Computed values

1. monoclinic HfO₂ [P2₁/c], ruthenium replacing hafnium, charge -1, spin 1/2, about C1 symmetry, nucleus: Hf with 7 O at 2.04 to 2.25 Å, 3.32 Å from the atom with the most spin: HSE06 (remark: hardly checked against measurements for such a metal; the isotropic part lacks core polarization) isotropic hyperfine coupling constant of ¹⁷⁷Hf 10.4 MHz, axial hyperfine constant b of hafnium-177 with A∥ = a + 2b 0.57 MHz